Simulation summary

| compound | symmetry | case | theory | remark | result |
|---|---|---|---|---|---|
| C3H12GaN | R3m | - | rVV10 | doubtful: two programs disagree under rVV10 | lowest zone-centre optic mode frequency (negative when imaginary) -71.05 1/cm |
| Ca2LaAgF8 | I4/mmm | - | r2SCAN | - | lowest zone-centre optic mode frequency (negative when imaginary) 92.78 1/cm; average electronic part of the relative permittivity 2.415; directionally averaged long-wavelength refractive index 1.554; Δn (ne − no) 0.002 |
| Zn2ZrO4 | Pbam | - | r2SCAN | - | lowest zone-centre optic mode frequency (negative when imaginary) 58.89 1/cm; orientation-averaged phonon thermal conductivity at 300 K 8.754 W/(m·K); mean phonon thermal conductivity κph at 300 K, excluding phonon-isotope scattering 8.904 W/(m·K) |
| CrNiSe2 | P-31m | on the lattice of TiCrSe2 | r2SCAN | doubtful | lowest zone-centre optic mode frequency (negative when imaginary) -259.6 1/cm |